D022 vanadium trialuminide, +1.6% strain along the [100] axis, no transverse cell relaxation by r²SCAN (remark: without LO-TO splitting) -> highest zone-center phonon 388 cm-1
Al4 S2 Se3 (C2/m), in the In4Se3S2 lattice by r²SCAN -> lowest optical phonon at the zone centre (negative if imaginary) -74.41 cm⁻¹
F6 Ni1 Zr1 (Fm-3m), +0.75% equibiaxial strain in (001) by PET-OMat-S (machine-learned potential) (remark: without LO-TO splitting) -> highest zone-center phonon 644 cm-1
La1 Pt1 (Cmcm) by OFR2 -> density of states within about 0.2 eV of the Fermi level 0.725 states/eV per atom, mean Fermi velocity 5.399 10⁵ m/s
Al1 O4 W1 (P21/c) by PET-OMAD-S (machine-learned potential) (remark: without LO-TO splitting) -> highest zone-center phonon 803 cm-1
Cu1 In3 La4 (Pmm2) by HSE12s -> volume 31.6 Å³/atom
Ti3TaAl4 (C2) by r2SCAN+SOC (remark: doubtful: it includes the strain energy of another functional's geometry) -> formation energy -0.33 eV/atom
Au1 K1 P2 (Cm) by HSE06 -> computed band gap 0.79 eV
GaAl2N3 (I-4m2), -1% biaxial strain in the (001) plane by MS2 -> electron effective mass 0.38 m_e
TiNbAgAl5 (P4/mmm) by r2SCAN+rVV10 -> volume 16.1 Å³/atom
As1 Au1 Pb1 (R3m) by MS2 -> volume 31.5 Å³/atom
CaAuZn3 (I4mm) by vdW-DF2 -> volume 22.0 Å³/atom